Simulation summary

| formula | case | method | remark | axial ⁹¹Zr hyperfine coupling b (A∥ = a + 2b) [MHz] |
|---|---|---|---|---|
| monoclinic ZrO₂ | pair made of a Cl-for-O substitution and a Ga-for-Zr substitution, charge -1, spin 1/2, on the O site with 3 Zr at a mean 2.09 Å, about C1 symmetry, nucleus: Zr with 7 O at 2.03 to 2.32 Å, 3.97 Å from the atom with the most spin | r2SCAN on HSE06 geometries | hardly checked against measurements for such a metal; this charge is never the stable one; the orbital term is left out, and may be large; the isotropic part lacks core polarization; in a test radical the isotropic part was over 25% off the all-electron value | 0.91 |